Simulation summary

At the DFT-r2SCAN level, La2Mg4RhAg (Amm2) shows an ε2 at 0.5 eV excluding the intraband (Drude) term of 70, an ε2 at 0.75 eV excluding the intraband (Drude) term of 43, an ε2 at 1 eV excluding the intraband (Drude) term of 31, an ε2 at 1.25 eV excluding the intraband (Drude) term of 28, an ε2 at 1.5 eV excluding the intraband (Drude) term of 23 and an ε2 at 2 eV excluding the intraband (Drude) term of 19. At the DFT-r2SCAN level, Cr2Ag2SiS6 (C2/m, no. 12) shows a mean Bader effective charge QB of Ag of 0.42 e, a mean Bader effective charge QB of Cr of 1.41 e, a mean Bader effective charge QB of Si of 2.52 e and a mean Bader effective charge QB of S of -1.03 e. At the DFT-r2SCAN level, Co10WB3 (Fm-3m, no. 225) shows a density of states at the Fermi energy of 0.53 per eV per atom. At the DFT-r2SCAN level, AlZn2Ru (Immm, no. 71) shows a formation energy from the elements of -0.36 eV atom⁻¹. According to DFT-r2SCAN, Y2HfCo9 (R-3m) has a volume per atom of 14.1 Å³ per atom. At the DFT-r2SCAN level, Pt2MgBaSi2 (P-3m1, no. 164) shows a wavelength of the reflectance dip of 400 nm and a reflectance at the dip minimum of 35 %. At the r²SCAN+rVV10 level, NiCuS4 (C2/c, no. 15) shows a Cu 3d PDOS per atom integrated over occupied states of 9.6, an EF-referenced center of mass of the occupied Cu 3d partial DOS of -3.20 eV, a Ni 3d PDOS per atom integrated over occupied states of 8.7, an EF-referenced center of mass of the occupied Ni 3d partial DOS of -2.18 eV, a S 3p PDOS per atom integrated over occupied states of 4.4 and an EF-referenced center of mass of the occupied S 3p partial DOS of -4.61 eV. According to DFT-r2SCAN, GaZnCa4 (P4/mmm, no. 123) has an unscreened Drude plasma frequency ħω_p of 4.00 eV, a minimum unscreened plasma energy over polarizations of 3.81 eV, a lowest-energy plasmon of 10.52 eV, a plasmonic FOM (−Re ε/Im ε) at 633 nm of 1.3, a solar absorptance at zero transmittance of 31 % and a visible light transmission (VLT) through a 10 nm film of 53 %.